Calculated properties

Cu(111) (clean surface), ordered monolayer of the alkyne C10H18 (R-C≡CH → RCC* + ½ H2, R = octyl), coverage 4.55 molecules nm⁻², 1 per surface cell | r²SCAN+rVV10 on rev-vdW-DF2 geometries (remark: not checked against measurements) | energy of reaction per attached molecule starting from the unfunctionalised substrate and the gas (negative if downhill): -1.52 eV | work function Φ of the uncoated substrate: 4.94 eV
adsorbate-free α-Al₂O₃(0001), ordered monolayer of the carboxylic acid C12H24O2 (R-COOH → RCOO* + H*, R = undecyl, H* on a surface anion), coverage 5.11 molecules nm⁻², 1 per surface cell | rev-vdW-DF2 (remark: not checked against measurements) | energy of reaction per attached molecule starting from the unfunctionalised substrate and the gas (negative if downhill): -2.97 eV | area-normalised energy of reaction between the uncoated substrate and the vapour (negative when exothermic): -15.2 eV/nm²
W(110) (clean surface), ordered monolayer of the phosphonic acid C11H25O3P (R-PO(OH)2 → RPO3H* + ½ H2, R = undecyl), coverage 4.72 molecules nm⁻², 1 per surface cell | optB88-vdW on rev-vdW-DF2 geometries (remark: not checked against measurements) | energy of reaction per attached molecule starting from the unfunctionalised substrate and the gas (negative if downhill): -4.14 eV